DFT results

[DFT (r2SCAN)] C [Fd-3m], substitutional W on the C site at the 30° Shockley partial dislocation, Burgers vector 1/6⟨112⟩, line along ⟨110⟩, glide plane (111), core structure: glide set, with its core atoms paired along the line, one defect per 10.1 Å of line: d_min(W–X) in bulk, X = any neighboring atom, charge state 0 = 1.86 Å, Löwdin charge of W in the bulk, charge state 0 = 0.85 e, m_Hirshfeld(W) in the bulk, q = 0 = 1.30 Bohr magnetons, ΔV_rel (bulk, q = 0) = 15.5 Å^3